DFT results

* CuGe2P3 (Imm2): r2SCAN rms displacement at 298 K (Cu, a) 0.092 Å, rms displacement at 298 K (Cu, b) 0.088 Å, rms displacement at 298 K (Cu, c) 0.092 Å, rms displacement at 298 K (Ge, a) 0.081 Å, rms displacement at 298 K (Ge, b) 0.076 Å, rms displacement at 298 K (Ge, c) 0.080 Å
* HgZnTe2 (R3m, No. 160): r²SCAN+rVV10 rms displacement at 298 K (Hg, c) 0.194 Å, rms displacement at 298 K (Hg, perpendicular to c) 0.207 Å, rms displacement at 298 K (Zn, c) 0.151 Å, rms displacement at 298 K (Zn, perpendicular to c) 0.143 Å, rms displacement at 298 K (Te, c) 0.141 Å, rms displacement at 298 K (Te, perpendicular to c) 0.146 Å
* Zn2P2S7 (C2, No. 5): r2SCAN rms displacement at 298 K (S, a) 0.113 Å, rms displacement at 298 K (S, b) 0.111 Å, rms displacement at 298 K (S, c) 0.109 Å
* LaPt2B (P6222, No. 180): r2SCAN rms displacement at 298 K (La, c) 0.084 Å, rms displacement at 298 K (La, perpendicular to c) 0.083 Å, rms displacement at 298 K (Pt, c) 0.088 Å, rms displacement at 298 K (Pt, perpendicular to c) 0.090 Å, rms displacement at 298 K (B, c) 0.099 Å, rms displacement at 298 K (B, perpendicular to c) 0.088 Å
* MgZn3S4 (Pm, No. 6): r2SCAN rms displacement at 298 K (Mg, a) 0.109 Å, rms displacement at 298 K (Mg, b) 0.106 Å, rms displacement at 298 K (Mg, c) 0.105 Å, rms displacement at 298 K (Zn, a) 0.104 Å, rms displacement at 298 K (Zn, b) 0.105 Å, rms displacement at 298 K (Zn, c) 0.105 Å
* SrTeS3 (Pna21, No. 33): r²SCAN+rVV10 rms displacement at 298 K (S, a) 0.136 Å, rms displacement at 298 K (S, b) 0.143 Å, rms displacement at 298 K (S, c) 0.142 Å
* InGa2As3 (Cc, No. 9): r²SCAN+rVV10 rms displacement at 298 K (As, a) 0.090 Å, rms displacement at 298 K (As, b) 0.089 Å, rms displacement at 298 K (As, c) 0.090 Å
* Ag2HgGeTe3Se (Cm, No. 8): r²SCAN+rVV10 rms displacement at 298 K (Se, c) 0.134 Å
* Zn2TeS (Cm, No. 8): r2SCAN rms displacement at 298 K (S, a) 0.094 Å, rms displacement at 298 K (S, b) 0.096 Å, rms displacement at 298 K (S, c) 0.099 Å
* SrWON2 (Pca21, No. 29): r2SCAN rms displacement at 298 K (O, a) 0.086 Å, rms displacement at 298 K (O, b) 0.077 Å, rms displacement at 298 K (O, c) 0.099 Å, rms displacement at 298 K (N, a) 0.080 Å, rms displacement at 298 K (N, b) 0.081 Å, rms displacement at 298 K (N, c) 0.082 Å
* MnIn2Se3S (P1, No. 1): r²SCAN+rVV10 rms displacement at 298 K (Mn, a) 0.126 Å, rms displacement at 298 K (Mn, b) 0.123 Å, rms displacement at 298 K (Mn, c) 0.128 Å, rms displacement at 298 K (In, a) 0.124 Å, rms displacement at 298 K (In, b) 0.125 Å, rms displacement at 298 K (In, c) 0.119 Å
* LaNiIO6 (P312, No. 149): r2SCAN rms displacement at 298 K (La, c) 0.067 Å, rms displacement at 298 K (La, perpendicular to c) 0.084 Å, rms displacement at 298 K (Ni, c) 0.085 Å, rms displacement at 298 K (Ni, perpendicular to c) 0.069 Å, rms displacement at 298 K (I, c) 0.067 Å, rms displacement at 298 K (I, perpendicular to c) 0.061 Å
* Al5P3Se3 (Pmm2, No. 25): r2SCAN rms displacement at 298 K (Se, a) 0.108 Å, rms displacement at 298 K (Se, b) 0.094 Å, rms displacement at 298 K (Se, c) 0.096 Å
* SrSi7P10 (P1): r2SCAN rms displacement at 298 K (P, a) 0.090 Å, rms displacement at 298 K (P, b) 0.086 Å, rms displacement at 298 K (P, c) 0.086 Å
* Cu2MnSnTe2Se2 (C2, No. 5): r²SCAN+rVV10 rms displacement at 298 K (Cu, a) 0.144 Å, rms displacement at 298 K (Cu, b) 0.139 Å, rms displacement at 298 K (Cu, c) 0.138 Å, rms displacement at 298 K (Mn, a) 0.129 Å, rms displacement at 298 K (Mn, b) 0.126 Å, rms displacement at 298 K (Mn, c) 0.126 Å
* KBiO2 (C2/c, No. 15): r2SCAN rms displacement at 298 K (K, a) 0.126 Å, rms displacement at 298 K (K, b) 0.140 Å, rms displacement at 298 K (K, c) 0.114 Å, rms displacement at 298 K (Bi, a) 0.106 Å, rms displacement at 298 K (Bi, b) 0.118 Å, rms displacement at 298 K (Bi, c) 0.110 Å
* NbP2S6 (P1): r²SCAN+rVV10 rms displacement at 298 K (Nb, a) 0.095 Å, rms displacement at 298 K (Nb, b) 0.088 Å, rms displacement at 298 K (Nb, c) 0.111 Å, rms displacement at 298 K (P, a) 0.091 Å, rms displacement at 298 K (P, b) 0.093 Å, rms displacement at 298 K (P, c) 0.099 Å
* Cu2CdSnTe2S2 (Fmm2, No. 42): r²SCAN+rVV10 rms displacement at 298 K (S, a) 0.111 Å, rms displacement at 298 K (S, b) 0.113 Å, rms displacement at 298 K (S, c) 0.110 Å
* YScGe2O7 (C2, No. 5): r2SCAN rms displacement at 298 K (Y, a) 0.070 Å, rms displacement at 298 K (Y, b) 0.073 Å, rms displacement at 298 K (Y, c) 0.096 Å, rms displacement at 298 K (Sc, a) 0.066 Å, rms displacement at 298 K (Sc, b) 0.070 Å, rms displacement at 298 K (Sc, c) 0.072 Å
* Ga2GeSe (I-42d, No. 122): r2SCAN rms displacement at 298 K (Ga, c) 0.103 Å, rms displacement at 298 K (Ga, perpendicular to c) 0.103 Å, rms displacement at 298 K (Ge, c) 0.094 Å, rms displacement at 298 K (Ge, perpendicular to c) 0.096 Å, rms displacement at 298 K (Se, c) 0.092 Å, rms displacement at 298 K (Se, perpendicular to c) 0.091 Å
* Ca2InAlSe5 (Cmc21, No. 36): r²SCAN+rVV10 rms displacement at 298 K (Ca, a) 0.104 Å, rms displacement at 298 K (Ca, b) 0.136 Å, rms displacement at 298 K (Ca, c) 0.142 Å, rms displacement at 298 K (In, a) 0.094 Å, rms displacement at 298 K (In, b) 0.119 Å, rms displacement at 298 K (In, c) 0.118 Å
* LaAgMo2O8 (I-4, No. 82): r2SCAN rms displacement at 298 K (Ag, c) 0.110 Å, rms displacement at 298 K (Ag, perpendicular to c) 0.126 Å, rms displacement at 298 K (La, c) 0.081 Å, rms displacement at 298 K (La, perpendicular to c) 0.081 Å, rms displacement at 298 K (Mo, c) 0.096 Å, rms displacement at 298 K (Mo, perpendicular to c) 0.081 Å
* EuSnTeO6 (P312, No. 149): r2SCAN rms displacement at 298 K (O, c) 0.094 Å, rms displacement at 298 K (O, perpendicular to c) 0.088 Å
* MgGaAlTe3Se (P1, No. 1): r²SCAN+rVV10 rms displacement at 298 K (Al, a) 0.121 Å, rms displacement at 298 K (Al, b) 0.122 Å, rms displacement at 298 K (Al, c) 0.111 Å, rms displacement at 298 K (Te, a) 0.114 Å, rms displacement at 298 K (Te, b) 0.116 Å, rms displacement at 298 K (Te, c) 0.117 Å